{"compound": "MgCdSSe", "space_group": "P3m1", "system": "+1.2% uniaxial strain along [11-20]", "method": "DFT-PBEsol", "hole mass (harmonic mean over directions) [m_e]": 0.476, "energy relative to the unstrained cell [meV/atom]": 0.460, "uniaxial stress, positive in tension [GPa]": 0.531}
{"compound": "VAuO2", "space_group": "R-3m", "system": "uniaxial [0001] strain of +2.25%", "method": "PBE+D3(BJ)", "density of states within about 0.2 eV of the Fermi level [states/eV per atom]": 0.398, "mean Fermi velocity [10⁵ m/s]": 3.122, "spin polarisation near the Fermi level [%]": 75.42, "largest spin moment on one atom [μB]": 0.966, "energy relative to the unstrained cell [meV/atom]": 0.613, "uniaxial stress, positive in tension [GPa]": 0.942}
{"compound": "CoNiGe2", "space_group": "Pmn21", "method": "DFT-PBEsol", "lattice constant a [Å]": 3.336, "lattice constant b [Å]": 5.274, "lattice constant c [Å]": 5.861, "density [g/cm³]": 8.467, "mean distance to the nearest neighbour [Å]": 2.312}
{"compound": "Ga2In5PAs6", "space_group": "R3m", "method": "DFT-r2SCAN", "remark": "doubtful: it includes the strain energy of another functional's geometry", "energy of formation [eV per atom]": -0.38}
{"compound": "PbCrP", "space_group": "P21/c", "method": "DFT-PBE", "energy of formation [eV per atom]": 0.13}
{"compound": "La4LuSc3O12", "space_group": "P-1", "system": "-1% uniaxial strain along [001]", "method": "PET-MAD-S 1.6 (machine-learned potential)", "energy relative to the unstrained cell [meV/atom]": 0.851, "uniaxial stress, positive in tension [GPa]": -1.983}
{"compound": "HfSi5C6", "space_group": "P3m1", "method": "GFN1-xTB (tight binding)", "elastic constant C11 [GPa]": 344.2, "elastic constant C12 [GPa]": 110.5, "elastic constant C13 [GPa]": 78.87, "elastic constant C33 [GPa]": 358.0, "elastic constant C44 [GPa]": -2.94}
{"compound": "VSe2", "space_group": "P-3m1", "method": "r2SCAN+rVV10", "density of states within about 0.2 eV of the Fermi level [states/eV per atom]": 0.429, "spin polarisation near the Fermi level [%]": 47.16, "largest spin moment on one atom [μB]": 1.181}
{"compound": "AlTi3Rh4", "space_group": "Im-3m", "system": "using the Ni4Ti3Al cell parameters", "method": "DFT (LDA)", "density of states within about 0.2 eV of the Fermi level [states/eV per atom]": 1.052}
{"compound": "AlScO3", "space_group": "C2/m", "method": "SevenNet-0+D3(BJ) (machine-learned potential)", "energy of formation [eV per atom]": -3.37}
{"compound": "TiHfMgO5", "space_group": "Amm2", "system": "biaxially strained by -3% in the (100) plane", "method": "DFT-PBEsol", "longest distance from Ti to its first shell of neighbours [Å]": 2.122, "strain normal to the (100) plane [%]": 2.415}
{"compound": "AlInPSb", "space_group": "Pmm2", "system": "at p = 1.5 GPa", "method": "DFT-PBEsol", "calculated band gap [eV]": 0.00}
{"compound": "ZnCd5S3Se3", "space_group": "P3m1", "method": "MACE-MPA-0 (machine-learned potential)", "energy of formation [eV per atom]": -0.65}
{"compound": "Al3Ni9C", "space_group": "P4/mmm", "system": "at p = 9 GPa", "method": "MACE-MPA-0 (machine-learned potential)", "volume [Å³ per atom]": 10.6}
{"compound": "Hf2Ge2TeO", "space_group": "P4mm", "method": "MACE-MPA-0 (machine-learned potential)", "energy of formation [eV per atom]": -0.92}
{"compound": "MgZnO2", "space_group": "P3m1", "system": "-3% uniaxial strain along [0001], other dimensions held", "method": "DFT-PBE", "remark": "without LO-TO splitting", "top optical phonon [cm⁻¹]": 538}
{"compound": "Li6BSi2", "space_group": "P-62m", "method": "PET-OMat-S (machine-learned potential)", "lowest optical phonon at the zone centre (negative if imaginary) [cm⁻¹]": -100.9}
{"compound": "PbAl2SrO6", "space_group": "P4/mmm", "method": "DFT-PBE", "density of states within about 0.2 eV of the Fermi level [states/eV per atom]": 0.700}
{"compound": "Ga2AlInSe6", "space_group": "Cm", "method": "MACE-MPA-0 (machine-learned potential)", "energy of formation [eV per atom]": -0.57}
{"compound": "SnSi2", "space_group": "P3m1", "method": "DFT (LDA)", "density of states within about 0.4 eV of the Fermi level [states/eV per atom]": 0.081}
{"compound": "AlN", "system": "uniaxial [11-20] strain of +3%, laterally clamped", "method": "PET-MAD-S 1.6 (machine-learned potential)", "energy relative to the unstrained cell [meV/atom]": 10.73, "uniaxial stress, positive in tension [GPa]": 10.62}
{"compound": "ZrTiBa2O6", "space_group": "P4/mmm", "method": "DFT-PBE", "energy of formation [eV per atom]": -3.18}
{"compound": "Tl2O", "system": "sheet, +3% biaxial strain in its plane", "method": "DFT-PBE", "calculated smallest direct gap [eV]": 1.167}
{"compound": "ReMo2S3Se3", "system": "free-standing 2D crystal", "method": "MS2", "remark": "doubtful", "work function [eV]": 4.17}